[r2SCAN+D4] trigonal Ag₂Li₄Te₃ (space group P-3m1, trigonal): bulk modulus = 34 GPa
[r2SCAN+U] tetragonal Cu₂O₈Sr₅ (space group I4/mmm, tetragonal): share of the heat-carrying phonons' scattering that is by four-phonon collisions at 300 K by the Boltzmann equation in r2SCAN+U = 9.8 %